Calculated properties

the gas-phase reaction Si(NMe2)3(OH) → Si(NMe2)3 + OH was studied in ωB97M(2)//PBE0-D3(BJ) (remark: not checked against measurements), where its enthalpy of bond dissociation at 298 K equals 561.8 kJ/mol. the gas-phase reaction ZrCl4(py) → ZrCl4 + pyridine (py: pyridine) was studied in ωB97M(2)//PBE0-D3(BJ) (remark: not checked against measurements), where its enthalpy of bond dissociation at 298 K equals 97.7 kJ/mol. the gas-phase reaction Nb(NtBu)(NEt2)3 → Nb(NtBu)(NEt2)2 + NEt2 was studied in PBE0-D3(BJ) (remark: not checked against measurements), where its enthalpy of bond dissociation at 298 K equals 336.4 kJ/mol and its entropy of reaction at 298 K and 1 bar equals 212 J/(mol K). the gas-phase reaction ZnMe(NSi2H6) → ZnMe + NSi2H6 (NSi2H6: disilylamido) was studied in r²SCAN-D4//PBE0-D3(BJ) (remark: not checked against measurements), where its enthalpy of bond dissociation at 298 K equals 375.7 kJ/mol. the gas-phase reaction Fe(CO)4(PF3) → Fe(CO)3(PF3) + CO was studied in CCSD(T)//PBE0-D3(BJ), where its enthalpy of bond dissociation at 298 K equals 180.7 kJ/mol. Within PBE0-D3(BJ), the gas-phase reaction GaMe2F → GaMeF + Me (remark: not checked against measurements) is found to have an enthalpy of bond dissociation at 298 K of 305.4 kJ/mol and an entropy of reaction at 298 K and 1 bar of 154 J/(mol K). Within ωB97M(2)//PBE0-D3(BJ), the gas-phase reaction ZnMe(O2CH) → ZnMe + O2CH (remark: not checked against measurements) is found to have an enthalpy of bond dissociation at 298 K of 454.7 kJ/mol. the gas-phase reaction Ru(iPr-fmd)3 → Ru(iPr-fmd)2 + iPr-fmd (iPr-fmd: N,N'-diisopropylformamidinato) was studied in ωB97M(2)//PBE0-D3(BJ) (remark: not checked against measurements), where its enthalpy of bond dissociation at 298 K equals 306.1 kJ/mol.